1. CoAgS₂ in R3̄m: r2SCAN+SOC (remark: The undoped crystal's own electrons and holes change the coefficient by 10 μV/K or more up to 10¹⁹ per cm³ at 600 K and up to 10²⁰ at 900 K, and the second set's often at heavier doping and lower temperature too. Those values, of which some even have their sign reversed, hang on the gap, and on giving electrons and holes the same relaxation time. r2SCAN usually makes a gap too narrow. HSE06 gives these bands a gap of 1.23 eV) S_undoped(300 K) -694 uV/K, S_undoped(600 K) -402 uV/K, S_undoped(900 K) -310 uV/K
2. Cu₂YKO₄ in P4/mmm, temperature: 600 K: r2SCAN meta-GGA upper cut-off frequency enclosing 50% of the integrated spectral thermal conductivity κ(ω) 89 cm⁻¹, upper cut-off frequency enclosing 90% of the integrated spectral thermal conductivity κ(ω) 303 cm⁻¹
3. Mo₂WO₆ in P4₂/mnm: r2SCAN+U (remark: without LO-TO splitting) highest Γ-point phonon frequency 819 cm⁻¹
4. cubic NiGdSb: r2SCAN and HSE06 (remark: signs depend on the cell's orientation) piezoelectric modulus e14 0.37 C m⁻²
5. double perovskite WMgCa₂O₆, temperature: 300 K: r2SCAN meta-GGA lattice thermal conductivity (κl) along [100] 5.1 W m-1 K-1, lattice thermal conductivity along the b axis 4.7 W m-1 K-1, c-axis lattice thermal conductivity 5.3 W m-1 K-1
6. Be₂MgTe₃ in Cc: r2SCAN+rVV10 and r2SCAN elastic tensor component C44 26.1 GPa, elastic tensor component C55 23.0 GPa, elastic tensor component C66 29.3 GPa, elastic tensor component C15 8.8 GPa, elastic tensor component C25 -6.9 GPa, elastic tensor component C35 -0.4 GPa
7. Ca7SnN6 in Ibam: r2SCAN meta-GGA vibrational Helmholtz free energy at 50 K 53 meV atom⁻¹, vibrational Helmholtz free energy at 100 K 51 meV atom⁻¹, vibrational Helmholtz free energy at 200 K 40 meV atom⁻¹, vibrational Helmholtz free energy at 298 K 20 meV atom⁻¹, vibrational Helmholtz free energy at 600 K -79 meV atom⁻¹, vibrational Helmholtz free energy at 1000 K -268 meV atom⁻¹
8. BaMg3(CO3)4 in R32, at 300 K: r2SCAN meta-GGA 3rd-order/2nd-order force ratio in percent for thermal displacements with classical statistics 13, four-phonon scattering as a percentage of all scattering of heat-carrying phonons 27, off-diagonal contribution to lattice thermal conductivity in percent 20